First-principles data

HF adsorbed on α-quartz SiO2(10-10) with 7.6 vicinal silanols per nm², adsorbed as the whole molecule, 0.76 per square nanometre
functional: HSE06-D3//r2SCAN+rVV10
remark: the same calculation in r2SCAN+rVV10 missed its lab check
adsorption energy (negative if bound): -0.62 eV

SiH(NMe2)3 adsorbed on amorphous Al2O3 with 7.2 OH per nm², adsorbed as the whole molecule, 0.90 per square nanometre
functional: r2SCAN+rVV10
remark: not checked against measurements; one small patch, and a learned potential made the glass; the surface is metastable, as it has a lower form
adsorption energy (negative if bound): -1.39 eV

CH3CH2NHCH3* on Ru(0001)
functional: optB88-vdW//rev-vdW-DF2
remark: the same calculation in rev-vdW-DF2 missed its lab check
adsorption energy (negative if bound): -1.46 eV
formation energy (against CH4(g), NH3(g) and H2(g)): 0.97 eV

octafluorocyclobutane adsorbed on hydroxylated monoclinic HfO2(-111), with 2.3 terminal OH, 2.3 bridging OH and 2.3 H2O per nm², adsorbed as the whole molecule, 0.76 per square nanometre
functional: rev-vdW-DF2//r2SCAN+rVV10
remark: not checked against measurements
adsorption energy (negative if bound): -0.33 eV

CO on H-terminated Si(110), all top-layer Si dangling bonds capped by H, adsorbed as the whole molecule, 0.80 per square nanometre
functional: r2SCAN+rVV10
remark: not checked against measurements
adsorption energy (negative if bound): -0.09 eV

H2(ads) on clean Rh(111), adsorbed as the whole molecule, 1.01 per square nanometre
functional: vdW-DF2
remark: the same calculation in r2SCAN+rVV10 missed its lab check; partly dissociated, with a bond stretched by over 18%; at best metastable, as a reacted form is lower in r2SCAN+rVV10
adsorption energy (negative if bound): -0.12 eV

MoI3* on Mo(111)
functional: optB88-vdW//rev-vdW-DF2
remark: the same calculation in rev-vdW-DF2 missed its lab check
adsorption energy (negative if bound): -8.28 eV
formation energy (against Mo(s), HI(g) and H2(g)): -7.69 eV

EtSH adsorbed on hydroxylated anatase TiO2(001), with 4.7 terminal OH per nm², coverage 0.78 per nm², intact
functional: HSE06-D3//r2SCAN+rVV10
remark: not checked against measurements; the real surface's reconstruction is left out
adsorption energy (negative if bound): -0.75 eV

Ru(acac)3 adsorbed on β-Si3N4(0001) with 6.0 NH2 and 6.0 NH per nm², adsorbed as the whole molecule, 0.67 per square nanometre
functional: HSE06-D3//r2SCAN+rVV10
remark: not checked against measurements
adsorption energy (negative if bound): -1.10 eV